{"formula": "ZrSiC2", "sg": "R3m", "case": "(11-20) surface, 8.2 Å film", "xc": "DFT-HSE06", "ionization potential (IP) [eV]": 4.0}
{"formula": "Tl2ZnGeSe4", "sg": "I-42m", "case": "(100) surface, 11.9 Å film", "xc": "HSE06@PBE", "ionization potential (IP) [eV]": 5.9}
{"formula": "In2SeS", "case": "P substituting for Se in a sheet, 1 in 9", "xc": "DFT-r2SCAN", "remark": "doubtful", "ionization potential (IP) [eV]": 6.3}
{"formula": "MoSeTe", "sg": "R3m", "case": "sheet, 2 layers", "xc": "HSE06@PBE", "remark": "doubtful", "ionization potential (IP) [eV]": 5.5}